Within r²SCAN, monoclinic Cu4TaNb3O12 (space group #5) is found to have a formation energy of -2.18 eV/atom. Within r²SCAN, tetragonal Ta2VC2Si (space group #107) is found to have a formation energy of -0.39 eV/atom. Within SevenNet-l3i5 (machine-learned potential), NiCuTe (space group F-43m) is found to have a formation energy of -0.08 eV/atom. trigonal Bi2STeBr2 (space group #156) was studied in rVV10, where its formation energy equals -0.67 eV/atom.